r²SCAN run on AuGeSi (space group Pmm2) finished: electrons per atom (filled shells, Au 5d) = 9.6, band centre from the Fermi level (filled shells, Au 5d) = -4.36 eV, electrons per atom (filled shells, Ge 4s) = 1.4, band centre from the Fermi level (filled shells, Ge 4s) = -8.89 eV, electrons per atom (filled shells, Ge 4p) = 2.7, band centre from the Fermi level (filled shells, Ge 4p) = -3.30 eV
r²SCAN run on YZrIn6 (space group P4/mmm) finished: electrons per atom (filled shells, In 5p) = 2.0, band centre from the Fermi level (filled shells, In 5p) = -3.54 eV
r²SCAN run on TaNi12Ga3 (space group P4/mmm) finished: electrons per atom (filled shells, Ta 5d) = 4.1, band centre from the Fermi level (filled shells, Ta 5d) = -3.65 eV, electrons per atom (filled shells, Ni 3d) = 8.8, band centre from the Fermi level (filled shells, Ni 3d) = -2.02 eV, electrons per atom (filled shells, Ga 4s) = 1.3, band centre from the Fermi level (filled shells, Ga 4s) = -7.42 eV
r²SCAN run on TlMgRuF6 (space group Cm) finished: electrons per atom (filled shells, F 2p) = 5.7, band centre from the valence band top (filled shells, F 2p) = -5.39 eV
r2SCAN+rVV10 run on Fr2GeOS2 (space group C2/m) finished: electrons per atom (filled shells, Ge 4s) = 0.9, band centre from the valence band top (filled shells, Ge 4s) = -8.63 eV, electrons per atom (filled shells, Ge 4p) = 1.5, band centre from the valence band top (filled shells, Ge 4p) = -4.79 eV, electrons per atom (filled shells, O 2p) = 5.0, band centre from the valence band top (filled shells, O 2p) = -3.06 eV
r²SCAN run on Cu3Ag2In8 (space group Cmmm) finished: electrons per atom (filled shells, In 5p) = 2.1, band centre from the Fermi level (filled shells, In 5p) = -3.55 eV
r²SCAN run on Gd2AgAl3 (space group R-3m) finished: electrons per atom (filled shells, Gd 5d) = 2.3, band centre from the Fermi level (filled shells, Gd 5d) = -1.95 eV, electrons per atom (filled shells, Gd 4f) = 7.0, band centre from the Fermi level (filled shells, Gd 4f) = -5.33 eV, electrons per atom (filled shells, Ag 4d) = 9.7, band centre from the Fermi level (filled shells, Ag 4d) = -5.56 eV
r²SCAN run on BaAl2Ge2 (space group I4/mmm) finished: electrons per atom (filled shells, Ba 5p) = 5.9, band centre from the Fermi level (filled shells, Ba 5p) = -13.89 eV, electrons per atom (filled shells, Al 3p) = 2.2, band centre from the Fermi level (filled shells, Al 3p) = -3.79 eV, electrons per atom (filled shells, Ge 4s) = 1.5, band centre from the Fermi level (filled shells, Ge 4s) = -8.27 eV
r2SCAN+rVV10 run on Ba6PSe2Cl3 (space group C2/m) finished: electrons per atom (filled shells, Cl 3p) = 5.8, band centre from the Fermi level (filled shells, Cl 3p) = -6.66 eV
r²SCAN run on SrMg8Zn4 (space group I4/mmm) finished: electrons per atom (filled shells, Zn 3d) = 10, band centre from the Fermi level (filled shells, Zn 3d) = -7.47 eV
r²SCAN run on TlMnUS3 (space group Cmcm) finished: electrons per atom (filled shells, U 5f) = 3.1, band centre from the Fermi level (filled shells, U 5f) = -0.65 eV, electrons per atom (filled shells, S 3p) = 4.6, band centre from the Fermi level (filled shells, S 3p) = -3.83 eV
r2SCAN+rVV10 run on Tl2GaBr3 (space group Immm) finished: electrons per atom (filled shells, Br 4p) = 5.3, band centre from the valence band top (filled shells, Br 4p) = -2.46 eV
r²SCAN run on La3NiIr2Zn3 (space group P-62m) finished: electrons per atom (filled shells, Ir 5d) = 8.1, band centre from the Fermi level (filled shells, Ir 5d) = -2.41 eV, electrons per atom (filled shells, Zn 3d) = 10, band centre from the Fermi level (filled shells, Zn 3d) = -7.26 eV
r²SCAN run on Mo4GaGeC2 (space group P-6m2) finished: electrons per atom (filled shells, Ge 4s) = 1.4, band centre from the Fermi level (filled shells, Ge 4s) = -9.33 eV, electrons per atom (filled shells, Ge 4p) = 2.7, band centre from the Fermi level (filled shells, Ge 4p) = -3.99 eV, electrons per atom (filled shells, C 2p) = 3.1, band centre from the Fermi level (filled shells, C 2p) = -5.75 eV
r²SCAN run on BaSr3O4 (space group Pm-3m) finished: electrons per atom (filled shells, Ba 5p) = 5.8, band centre from the valence band top (filled shells, Ba 5p) = -10.40 eV, electrons per atom (filled shells, O 2p) = 5.4, band centre from the valence band top (filled shells, O 2p) = -1.30 eV
r²SCAN run on Ni3Te4 (space group C2/m) finished: electrons per atom (filled shells, Ni 3d) = 8.9, band centre from the Fermi level (filled shells, Ni 3d) = -2.24 eV, electrons per atom (filled shells, Te 5s) = 1.9, band centre from the Fermi level (filled shells, Te 5s) = -12.11 eV, electrons per atom (filled shells, Te 5p) = 4.2, band centre from the Fermi level (filled shells, Te 5p) = -4.08 eV